First-principles data

Formula	Symmetry	Functional	Remark	Result
F6InNaSn	#149	r2SCAN0+SOC	-	calculated electronic band gap 5.0 eV
MnNi7	#225	r2SCAN+rVV10	-	net magnetization 1.1 μ_B/atom
Mo2PSn	#31	PET-MAD-S 1.6 (machine-learned potential)	without LO-TO splitting	highest Γ-point phonon frequency 386 cm⁻¹
GaIn2N4Sc	#12	DFT-PBEsol	-	volume per atom 11 Å^3/atom
Pb4SSeTe2	#6	r2SCAN+rVV10	-	theoretical density 7.777 g/cc; ⟨d_NN⟩ 2.955 Å; unit cell dimension a 4.527 Å; lattice parameter b 4.424 Å; unit-cell parameter c 12.74 Å; angle β between the conventional lattice vectors a and c 90.66 deg
HfO5Sc2	#15	DFT-PBEsol	without LO-TO splitting	highest Γ-point phonon frequency 735 cm⁻¹
half-Heusler HfIrSb	F-43m	vdW-DF2	doubtful: the gap is so narrow that the bands may be crossed or inverted	calculated minimum vertical band gap 0.069 eV
Pb2Se5Sn4Te	#5	hybrid DFT (HSE06)	doubtful: it includes the strain energy of another functional's geometry	E_mix (ref. PbSn2Te3 and PbSn2Se3, both Immm) -7.950 meV per atom